First-principles data

HSE06 on r2SCAN geometries run on low-density a-InGaZnO4 (ρ = 4.75 g/cm³), O atom (bonded to 1 In, 1 Ga and 2 Zn; 2.92 Å from the defect) at an O vacancy (charge +2; the missing O was bonded to 1 In and 2 Zn; nearest metals In at 2.3 Å, Zn at 2.5 Å, Zn at 2.8 Å, Ga at 3.2 Å and Ga at 3.4 Å) (remark: such values missed their lab check; a learned potential made the glass) finished: ¹⁷O NMR quadrupolar coupling parameter C_Q = 1.21 MHz